DFT results

According to the study of adsorption in HSE06+D4 (starting from r2SCAN's structures), a (10-1) slab of HgHfO<sub>3</sub> (space group P-1) has an OH adsorption energy (HSE06+D4) of 1.75 eV.

According to the study of adsorption in HSE06+D4 (starting from r2SCAN's structures), a (0001) slab of Na<sub>2</sub>Nb<sub>4</sub>Mo<sub>2</sub>O<sub>17</sub> (space group P321) (slab: large) has an OH adsorption energy (HSE06+D4) of 2.48 eV.

According to the study of adsorption in HSE06+D4 (starting from r2SCAN's structures), a (110) slab of thortveitite-type Sc<sub>2</sub>Si<sub>2</sub>O<sub>7</sub> (slab: large) has an OH adsorption energy (HSE06+D4) of 1.96 eV.

At the the study of adsorption in HSE06+D4 (starting from r2SCAN's structures) level, a (110) slab of MgZnSnIrSbO<sub>8</sub> (space group P2<sub>1</sub>2<sub>1</sub>2<sub>1</sub>) shows an OH adsorption energy (HSE06+D4) of -0.61 eV.

According to the study of adsorption in HSE06+D4 (starting from r2SCAN's structures), a (01-12) slab of delafossite CuFeO<sub>2</sub> has an OH adsorption energy (HSE06+D4) of 1.01 eV.

According to the study of adsorption in HSE06+D4 (starting from r2SCAN's structures), the (010) surface of GaAlO3 (space group Pna21) has an OH adsorption energy (HSE06+D4) of 0.22 eV.

At the the study of adsorption in HSE06+D4 (starting from r2SCAN's structures) level, a (111) slab of LiBiO<sub>3</sub> (space group Pnna) shows an OH adsorption energy (HSE06+D4) of 0.18 eV.

At the the study of adsorption in HSE06+D4 (starting from r2SCAN's structures) level, a (0001) slab of NiGeTeO<sub>6</sub> (space group P312) (slab: large) shows an OH adsorption energy (HSE06+D4) of 1.50 eV.

According to the study of adsorption in HSE06+D4 (starting from r2SCAN's structures), hexagonal perovskite barium nickel trioxide(10-10) surface (slab: large) has an OH adsorption energy (HSE06+D4) of 1.73 eV.

According to the study of adsorption in HSE06+D4 (starting from r2SCAN's structures), the (10-10) surface of Tl3VO4 (space group P63) (slab: large) has an OH adsorption energy (HSE06+D4) of 1.76 eV.

According to the study of adsorption in HSE06+D4 (starting from r2SCAN's structures), a (01-12) slab of Fe<sub>2</sub>Cr<sub>3</sub>O<sub>12</sub> (space group R-3) (slab: large) has an OH adsorption energy (HSE06+D4) of 2.11 eV.

At the the study of adsorption in HSE06+D4 (starting from r2SCAN's structures) level, a (120) slab of Y<sub>2</sub>TeO<sub>6</sub> (space group P2<sub>1</sub>2<sub>1</sub>2<sub>1</sub>) (slab: large) shows an OH adsorption energy (HSE06+D4) of 0.38 eV.

According to the study of adsorption in HSE06+D4 (starting from r2SCAN's structures), a (110) slab of ZnNiMnO<sub>4</sub> (space group P4<sub>1</sub>22) (slab: large) has an OH adsorption energy (HSE06+D4) of 0.94 eV.

At the the study of adsorption in HSE06+D4 (starting from r2SCAN's structures) level, a (11-26) slab of AgSbO<sub>3</sub> (space group R-3c) (slab: large) shows an OH adsorption energy (HSE06+D4) of -0.16 eV.

According to the study of adsorption in HSE06+D4 (starting from r2SCAN's structures), a (100) slab of MnTiO<sub>4</sub> (space group Cmmm) (slab: large) has an OH adsorption energy (HSE06+D4) of 1.83 eV.